Computed values

DD-PBE0 on HSE06 geometries predicts that Y on Hf's site next to interstitial H in monoclinic HfO2 [P21/c] (charge +1, spin 1/2, about C1 symmetry) has a N↑ − N↓ summed over all H atoms of 0.00 electrons, a N↑ − N↓ summed over all Hf atoms of -0.04 electrons, a N↑ − N↓ summed over all O atoms of 1.04 electrons and a N↑ − N↓ summed over all Y atoms of 0.00 electrons.
HSE predicts that a pair made of an oxygen self-interstitial and hydrogen in an interstitial position in cubic yttrium(III) oxide (charge 0, spin 1/2, about C1 symmetry) (remark: this charge is never the stable one) has a N↑ − N↓ summed over all H atoms of 0.00 electrons, a N↑ − N↓ summed over all O atoms of 1.01 electrons and a N↑ − N↓ summed over all Y atoms of -0.01 electrons.
HSE gives Ti on Hf's site next to interstitial H in HfZrO4 [Pc] (polar orthorhombic phase, Hf and Zr in alternate (001) planes, charge -3, spin 1, about C1 symmetry) a N↑ − N↓ summed over all H atoms of 0.02 electrons, a N↑ − N↓ summed over all Hf atoms of 0.02 electrons, a N↑ − N↓ summed over all O atoms of 0.22 electrons, a N↑ − N↓ summed over all Ti atoms of 1.66 electrons and a N↑ − N↓ summed over all Zr atoms of 0.07 electrons.
DD-PBE0 on HSE06 geometries predicts that a pair made of hydrogen in an interstitial position and a lanthanum-for-zirconium substitution in tetragonal zirconium orthosilicate [#141] (charge -1, spin 1/2, about C1 symmetry) (remark: this charge is never the stable one) has a N↑ − N↓ summed over all H atoms of 0.02 electrons, a N↑ − N↓ summed over all La atoms of 0.00 electrons, a N↑ − N↓ summed over all O atoms of 0.21 electrons, a N↑ − N↓ summed over all Si atoms of 0.02 electrons and a N↑ − N↓ summed over all Zr atoms of 0.75 electrons.